First-principles data

* CuAlS2, doped with 10^17.2 cm⁻³ Zn, grown at 600 °C with anion share 0.4 and copper share 0.8: VASP (PBEsol) common logarithm of the compensating charge per cubic centimetre 14.25, supersaturation of the dopant -0.730 eV
* SiGe grown at 700 °C with 5% Ge and Ga doping of 10^18.5 cm⁻³: VASP (PBEsol with hybrid band edges) (remark: an upper limit) common logarithm of the compensating charge per cubic centimetre 12
* 4H-SiC with aluminum doping of 10^17.7 cm⁻³ for a growth temperature of 1200 °C and an anion share of 0.8: HSE06 defect energies in mass action (remark: an upper limit) common logarithm of the compensating charge per cubic centimetre 12
* crystal of germanium grown at 750 °C with gallium impurities at a density of 10^20.01 cm⁻³: VASP (PBEsol with hybrid band edges) common logarithm of the compensating charge per cubic centimetre 12.68
* c-BN:Be ([Be] = 10^18.78 cm⁻³, growth temperature 1700 °C, anion share 1): our DFT code (r2SCAN) (remark: an upper limit) common logarithm of the compensating charge per cubic centimetre 12
* GaAs with 20% GaSb, doped with 10^18.16 cm⁻³ Be, grown at 400 °C with anion share 0.55: HSE (33% exact exchange) defect energies in mass action (remark: an upper limit) common logarithm of the compensating charge per cubic centimetre 12
* WS₂ with 10^17 niobium dopant atoms per cubic centimetre, synthesized at 900 °C with the anion share set to 0: our DFT code (r2SCAN) (remark: an upper limit) common logarithm of the compensating charge per cubic centimetre 12
* 20% GaSe-alloyed InSe:Cd (N_Cd = 10^15 cm⁻³, T_growth = 325 °C, anion share = 1): our DFT code (r2SCAN) (remark: an upper limit) common logarithm of the compensating charge per cubic centimetre 12
* GaP, doped with 10^18.1 cm⁻³ Mg, grown at 1000 °C with anion share 0 and 10^−2 bar of hydrogen, annealed at 500 °C: VASP (PBEsol) common logarithm of the compensating charge per cubic centimetre 13.29, supersaturation of the dopant -0.327 eV
* crystal of germanium grown at 700 °C with aluminum impurities at a density of 10^19.95 cm⁻³: HSE (25% exact exchange in Si, 33% in Ge) defect energies in mass action (remark: an upper limit) common logarithm of the compensating charge per cubic centimetre 12
* 4H-SiC, doped with 10^17 cm⁻³ Al, grown at 1400 °C with anion share 0.5 and 10^−1 bar of hydrogen, annealed at 1200 °C: HSE06 defect energies in mass action (remark: hydrogen from H2 or its compound with the anion, whichever gives it the lower chemical potential; an upper limit) common logarithm of the compensating charge per cubic centimetre 12
* SnO with 10^17 potassium dopant atoms per cubic centimetre, synthesized at 300 °C with the anion share set to 1: VASP (PBEsol with hybrid band edges) (remark: an upper limit) common logarithm of the compensating charge per cubic centimetre 12